DFT results

Crystal & Space group & Theory & Calculated band gap E$_{g}$ [eV] \\
\hline
orthorhombic O$_{16}$Sn$_{7}$Ti & Immm, orthorhombic & GW (G0W0@r2SCAN) & 3.74 \\
tetragonal As$_{2}$Ba$_{2}$OSr$_{2}$ & I4/mmm, tetragonal & HSE06 & 1.19 \\
NbIrSe4 & Cm & r2SCAN+rVV10 & 0.36 \\
monoclinic InLi$_{4}$O$_{6}$Tc & C2, monoclinic & HSE06 & 1.53 \\